Within DFT-r2SCAN, the (001) facet of TiTa₂Ge₃Si₃ [C2, No. 5] (13.3-Å-thick slab) is found to have a surface energy σ of 2.27 J/m^2.
The (110) surface of Co2Ni3 [I4/mmm] (3.4 Å film) was studied in WC (remark: doubtful: it includes the strain energy of another functional's geometry), where its surface energy σ equals 3.11 J/m^2.
Within DFT-PBEsol, the (112̄0) facet of Sc₂ZrN₂ [R3̄m, No. 166] (8.0-Å-thick slab) is found to have a surface energy σ of 2.23 J/m^2.
Within DFT-HSE06, the (010) facet of CaHOF [Pmn2₁, No. 31] (11.1-Å-thick slab) is found to have a surface energy σ of 0.45 J/m^2.